DFT results

1. Ta$_{2}$Nb$_{5}$ (I4/mmm), neutral niobium vacancy defect (Vac$_\text{Nb}$) (site 3 of 3), 35-atom cell: r2SCAN+SOC mean density of states in a window of roughly ±0.4 eV centred on E$_{F}$ 1.312 states/eV per atom
2. pyrite iridium(IV) oxide, iridium-site cadmium (Cd$_\text{Ir}$), 1 in 16: PBEsol (remark: doubtful: the average over energy may be far from the value at the Fermi level itself, and can even change the other way) mean density of states in a window of roughly ±0.4 eV centred on E$_{F}$ 0.596 states/eV per atom
3. Ta$_{2}$MoCo$_{8}$Ni (P3m1): HSE03 (remark: doubtful: the cells may be in different spin or electronic states, so their differences needn't come from the stated change) mean density of states in a window of roughly ±0.4 eV centred on E$_{F}$ 0.574 states/eV per atom, spin polarization near the Fermi level -5.81 %
4. Ca$_{5}$Ga$_{3}$ (Fmmm): HSE06 (remark: doubtful: the average over energy may be far from the value at the Fermi level itself, and can even change the other way) mean density of states in a window of roughly ±0.4 eV centred on E$_{F}$ 0.552 states/eV per atom